DFT results

According to PBE0, Zn2SnTe4 (I-42m) has a theoretical band gap of 1.91 eV.
According to r2SCAN, Ni8AuCoSn2 (P3m1) has a density of states N(E) averaged over approximately E_F ± 0.4 eV of 0.875 states/eV per atom, a DOS spin polarization near E_F of -25.62 % and a largest local spin magnetic moment μ_spin of 1.954 μB.